DFT results

formula  system  functional  remark  result
clean monoclinic HfO2(-111) surface  C atom (bonded to O and Co) of intact adsorbed CoCp(CO)2, θ = 0.76 nm⁻²  r2SCAN on r2SCAN+rVV10 geometries  -  Bader charge of C (ground state) 0.80 e
silanol-terminated SiO2 (α-cristobalite, (101) face) with 4.9 single ≡Si–OH sites per nm²  C atom (in C10H10LaO3; bonded to H, O and 2 C; one of 2 alike) of the adsorbed product of the step O-La(C5H5)2* + O3 → O-La(C5H5)(C5H5O3)* (earlier: LaCp3 binds at O-H and loses Cp as CpH), θ = 0.61 nm⁻²  r2SCAN on r2SCAN+rVV10 geometries  the product may have lower forms  Bader charge of C (ground state) 0.41 e
hydroxylated α-Al2O3(0001) termination with 15.3 μ-OH/nm²  C atom (in a molecule with no bond to the surface; bonded to 3 H and Si; one of 6 alike) of intact adsorbed SiMe3(NHSiMe3), θ = 0.73 nm⁻²  r2SCAN on r2SCAN+rVV10 geometries  -  Bader charge of C (ground state) -0.72 e; Bader charge of C (with the core hole, counting its charge) -1.42 e; adsorbate's gain of Bader electrons with the core hole (which overstates the charge transfer) 0.06; range of the initial-state C 1s shifts over the like atoms (highest less lowest) 0.12 eV